Calculated properties

Si, substitutional C atom adjacent to a substitutional In atom, charge -1, atom: C with 3 Si at 1.95 Å and 1 In at 2.31 Å, part of the defect
functional: PBEsol ΔSCF on r2SCAN geometries
remark: such values missed their lab check; one k-point can split like atoms by about 0.3 eV
C 1s XPS chemical shift vs. C on the Si site (q = 0): -0.93 eV

P2 adsorbed on Al/Ni-terminated NiAl(110)
functional: optB88-vdW//rev-vdW-DF2
remark: the same calculation in rev-vdW-DF2 missed its lab check; some starts fell apart, so it may be short-lived
energy of formation from PH3(g) and H2(g): -1.47 eV

non-crystalline In–Ga–Zn oxide with [In]:[Ga]:[Zn] = 1:4:1, O atom (neighbours Ga at 1.83 Å (which has 4 O), Ga at 1.89 Å (5 O), Zn at 2.16 Å (4 O); 2.3 Å from the defect) at an O vacancy holding two H (charge 0; as two H on metals; the missing O was bonded to 3 Ga; nearest metals Ga at 1.8 Å, Ga at 2.0 Å, Ga at 2.4 Å, Ga at 2.8 Å and Zn at 3.2 Å)
functional: DFT (r2SCAN)
remark: not checked against measurements; a learned potential made the glass; with the core hole its sign may differ
initial-state chemical shift of the O 1s binding energy from its mean in the defect-free film: -0.25 eV
defect-induced initial-state shift in the O 1s binding energy of the same atom: -0.36 eV

clean Ru(0001), reaction Hf(OtBu)4 → Hf(OtBu)3* + OtBu* (Hf(OtBu)4 = tetrakis(tert-butoxo)hafnium) at a full inhibitor layer of pyridine (bound by pyridine → pyridine*; 2.5 per nm²), lateral cell area 1.57 nm², under 10 Pa of gas
functional: transition-state theory on rev-vdW-DF2//r2SCAN+rVV10
remark: not checked against measurements; the inhibitors move aside, over an unknown barrier; with estimated vibrations
log10 k_fwd (k_fwd in s⁻¹, adsorbed reactant) at 250 °C: -8.7

monoclinic HfO2, interstitial W
functional: DD-RSH-CAM
remark: a lower state may be missing; spin-orbit coupling matters here, and is left out; less sure for a partly filled d or f shell; this method missed its lab check
(3+/2+) CTL above the VBM: 3.89 eV
(3+/2+) CTL below the CBM: 2.89 eV
(2+/+) CTL above the VBM: 4.51 eV
(2+/+) CTL below the CBM: 2.28 eV
(+/0) CTL above the VBM: 5.25 eV
(+/0) CTL below the CBM: 1.54 eV

Ge, substitutional Cu atom, total magnetic moment 1 μB for q = 0 and 2 μB for q = -1
functional: DFT (r2SCAN)
remark: the spin is unsure; depends on the cell's size; such values missed their lab check
luminescence band width at 0 K for capture of an electron by the defect with charge 0: 0.03 eV

SiI3N(CH3)2/MoSi2(10-11) (hexagonal phase, Si termination)
functional: detailed balance with unit sticking on r2SCAN+rVV10//rev-vdW-DF2
remark: the same calculation in rev-vdW-DF2 missed its lab check on binding energies
log10(k_des/s⁻¹) at 200 °C: 10.0
log10(k_des/s⁻¹) at 300 °C: 11.4
log10(k_des/s⁻¹) at 400 °C: 12.4

orthorhombic Sr-Hg compound SrHg2 [Imma], r2SCAN-relaxed structure, a < b < c
functional: DFT (r2SCAN)
ballistic conductance per unit area across the (001) plane: 0.383 ×10¹⁵ S/m²
ballistic conductance per unit area across the (100) plane: 0.383 ×10¹⁵ S/m²
ballistic conductance per unit area across the (010) plane: 0.377 ×10¹⁵ S/m²
ballistic conductance per unit area across the (110) plane: 0.421 ×10¹⁵ S/m²
ballistic conductance per unit area across the (101) plane: 0.393 ×10¹⁵ S/m²
ballistic conductance per unit area across the (011) plane: 0.424 ×10¹⁵ S/m²

clean Ir(111), C atom (in C14H17Ru; bonded to H and C, and to 2 Ir of the surface) of reacted Ru(EtCp)2 (split into C14H17Ru (on Ir) and H (on Ir)), θ = 0.98 nm⁻²
functional: r2SCAN on r2SCAN+rVV10 geometries
remark: other products may be lower
Bader atomic charge q(C) in the electronic ground state: -0.21 e
atoms-in-molecules (AIM) charge on C with the core vacancy present and its charge counted: -1.03 e
change in adsorbate Bader electron population from the ground state to the core-hole state (overestimates electron transfer): 1.11

amorphous InGaZnO4, O atom (neighbours Ga at 1.88 Å (which has 4 O), Zn at 2.06 Å (6 O), Ga at 2.15 Å (5 O), In at 2.18 Å (5 O)), defect-free, quenched sample 7, 1 eV broadening, energy scale calibrated to ZnO's measured peak
functional: r2SCAN with a full core hole
remark: not checked against measurements; a learned potential made the glass
O K-edge absorption intensity at the top of peak 1 of 3 (as a cross section): 1.04 Mb
O K-edge absorption cross section at the 2nd of 3 peaks: 0.71 Mb
O K-edge XANES peak cross-section (peak 3 of 3): 0.70 Mb

gas-phase ion-pair formation e⁻ + NiCl2(py) → NiCl2⁻ + pyridine⁺ + e⁻, py: pyridine
functional: ωB97M-V//ωB97X-D3(BJ)
remark: not checked against measurements
thermochemical threshold at 0 K: 7.55 eV

an SnS-type monolayer of GeS, at -2% strain along the armchair axis with the other axis held, relaxed from a polar start
functional: r2SCAN+rVV10
remark: not checked against measurements
absolute Γ-point VBM position (referenced to the vacuum above): -5.268 eV
Γ-valley conduction band edge Ec relative to the vacuum level on the upper side: -3.390 eV

non-crystalline Ga2O3, Ga atom (bonded to 4 O; to 5 O without the defect; 3.38 Å from the defect) at an O vacancy (charge 0; the missing O was bonded to 4 Ga; nearest metals Ga at 1.4 Å, Ga at 2.0 Å, Ga at 2.1 Å, Ga at 2.2 Å and Ga at 3.4 Å)
functional: DFT (r2SCAN)
remark: not checked against measurements; a learned potential made the glass; with the core hole its sign may differ
initial-state chemical shift of the Ga 1s binding energy from its mean in the defect-free film: 0.12 eV
defect-induced initial-state shift in the Ga 1s binding energy of the same atom: -0.12 eV

amorphous Si3N4 with 4.3×10¹⁴ cm⁻² NH2 and 4.3×10¹⁴ cm⁻² NH, reaction N-H* + SiMe3Cl → N-SiMe3* + HCl (SiMe3Cl = chlorotrimethylsilane), 1.16 nm² supercell
functional: optB88-vdW//r2SCAN+rVV10
remark: r2SCAN+rVV10 missed its lab check on barriers; its edge-sharing tetrahedra may be unusually reactive; one patch of a glass that a learned potential made; the slab has a lower form
activation energy Ea referenced to the adsorbed state: 0.92 eV
energy of the transition state with respect to the separated reactants: 0.25 eV

CHCHC(O)CHCC* → CCHC(O)CHCC* + H* on Rh(211)
functional: harmonic transition-state theory on RPBE//rev-vdW-DF2
log10 of the forward rate constant in s⁻¹ at 200 °C: 6.5
log10 of the forward rate constant in s⁻¹ at 300 °C: 7.6
log10 of the forward rate constant in s⁻¹ at 400 °C: 8.4
log10(k_rev/s⁻¹) at 300 °C, per site at unit coverages: 2.9

amorphous In-Zn oxide (In:Zn = 1:3), O atom (bonded to 2 In and 2 Zn; 3.18 Å from the defect) at an O vacancy (charge 0; the missing O was bonded to 1 In and 3 Zn; nearest metals Zn at 1.7 Å, Zn at 1.8 Å, In at 2.0 Å, Zn at 2.4 Å and In at 3.3 Å)
functional: LAK on r2SCAN geometries
remark: such values missed their lab check; a learned potential made the glass
¹⁷O C_Q: -1.29 MHz